Computed values

Heusler LuCu2In, r2SCAN structure
functional: r²SCAN
ballistic-limit conductance per cross-sectional area, current crossing the (001) plane: 0.527 ×10¹⁵ S/m²
ballistic-limit conductance per cross-sectional area, current crossing the (110) plane: 0.536 ×10¹⁵ S/m²
ballistic-limit conductance per cross-sectional area, current crossing the (111) plane: 0.573 ×10¹⁵ S/m²

an isolated pair of neutral Cr and Hg atoms, lowest electronic state found, relative to the separate atoms
functional: scalar-relativistic ωB97M-V
remark: not checked against measurements
interaction energy at a separation of 2.2 Å: 1.187 eV
interaction energy at a separation of 2.4 Å: 0.314 eV
interaction energy at a separation of 2.6 Å: -0.035 eV

N substituting for one Si atom at a depth of 1.9 Å in Si-terminated TaSi2(10-12), N relaxes off the site
functional: r2SCAN+rVV10 on rescaled rev-vdW-DF2 geometries
remark: the same calculation in rev-vdW-DF2 missed its lab check on pure metals
energy change on replacing one silicon atom with nitrogen drawn from gaseous NH3 less 3/2 H2, the removed atom going to solid silicon: 2.21 eV
E_seg (vs. equivalent site 4.2 Å deep, negative when this site is preferred): -0.97 eV

fully strained (unrelaxed in-plane) epitaxial Cu layer on Ir(111), 3 monolayers
functional: r2SCAN+rVV10
WF: 4.51 eV
nearest-neighbour distance between first-layer atoms and substrate Ir atoms: 2.62 Å
Bader charge q per atom, first atomic layer: 0.14 e
magnitude of the Hirshfeld spin population N↑ − N↓ per atom in the top layer: 0.00 Bohr magnetons
E_d − E_F of the surface layer: -2.35 eV